First-principles data

GGA-PBEsol predicts that cubic SrMoO3 [No. 221] has a frontier d-band width W of 3.73 eV, a dominant hopping parameter t for the frontier d bands of 0.402 eV, a spread of the on-site energies of the frontier d orbitals of 0.00 eV, an on-site Coulomb repulsion U in the frontier d bands from constrained RPA of 2.9 eV, a Hund's exchange JH of the frontier d bands from constrained RPA of 0.29 eV and a cRPA U/W ratio of the frontier d bands of 0.79.